Task: estimate the WC result for TaW3Mo8 (space group Immm, #71).
Answer: mean density of states in a window of roughly ±0.4 eV centred on E_F 0.546 states/eV per atom

Q: What does DFT (LDA) give for a neutral Mg-on-Ta antisite in Mg3TaIr4 (space group P4/mmm) (32-atom cell)?
A: The mean density of states in a window of roughly ±0.4 eV centred on E_F is 0.377 states/eV per atom.

Task: estimate the r²SCAN+SOC result for a B_C center (next to 6 Nb) in TiNbCAs (space group P-3m1, #164) (1 in 8).
Answer: mean density of states in a window of roughly ±0.4 eV centred on E_F 0.294 states/eV per atom

Task: estimate the r²SCAN+SOC result for a neutral v_Ba center in Ba2As (space group Fm-3m, #225) (24-atom cell).
Answer: mean density of states in a window of roughly ±0.4 eV centred on E_F 0.601 states/eV per atom

Q: What does hybrid DFT (HSE06) give for Au4Ag (space group I4/mmm, #139)?
A: The mean density of states in a window of roughly ±0.4 eV centred on E_F is 0.217 states/eV per atom.

Task: estimate the optPBE-vdW result for a Pt_Pd center (site 1 of 2) in Pd2In (space group Pnma, #62) (1 in 16).
Answer: mean density of states in a window of roughly ±0.4 eV centred on E_F 0.384 states/eV per atom

Q: What does DFT (r2SCAN) give for a Co_Ni center in epsilon-FeSi-type nickel monosilicide (6.25% Co)?
A: The mean density of states in a window of roughly ±0.4 eV centred on E_F is 0.315 states/eV per atom.

Task: estimate the vdW-DF-cx result for Ti3VMn4 (space group P4/mmm, #123).
Answer: mean density of states in a window of roughly ±0.4 eV centred on E_F 1.023 states/eV per atom